Simulation summary

Crystal & Space group & System & Theory & Result \\
\hline
MgGeN2 & Ima2 & - & PET-OMat-S (machine-learned potential) & lowest optical phonon at the zone centre (negative if imaginary) -236.3 cm⁻¹ \\
ordered Ga0.2Al0.8P0.8As0.2 & R3m & at 2 GPa & DFT-r2SCAN & lowest optical phonon at the zone centre (negative if imaginary) 60.07 cm⁻¹; mean electronic relative permittivity 7.853; long-wavelength refractive index (mean over directions) 2.802; birefringence (extraordinary less ordinary index) -0.006 \\
GaScCu2O4 & Imm2 & - & SevenNet-0 (machine-learned potential) & lowest optical phonon at the zone centre (negative if imaginary) 35.12 cm⁻¹ \\
WSeO6 & P6/mmm & - & PET-OMat-S (machine-learned potential) & lowest optical phonon at the zone centre (negative if imaginary) -167.3 cm⁻¹ \\
MoO3 & Pm-3m & constrained to the ReO3 lattice & BLYP+U & lowest optical phonon at the zone centre (negative if imaginary) -373.6 cm⁻¹ \\
SnTiHf2O8 & P-42m & - & DFT-PBE & lowest optical phonon at the zone centre (negative if imaginary) 39.32 cm⁻¹; mean electronic relative permittivity 5.541; long-wavelength refractive index (mean over directions) 2.354; birefringence (extraordinary less ordinary index) 0.107 \\
hcp Pd & P63/mmc & applied [1-100]–[0001] shear of +2.25% & CHGNet 0.3.0 (machine-learned potential) & lowest optical phonon at the zone centre (negative if imaginary) 66.57 cm⁻¹ \\
pyrite-type TiO2 & - & - & DFT-PBE & lowest optical phonon at the zone centre (negative if imaginary) -258.0 cm⁻¹ \\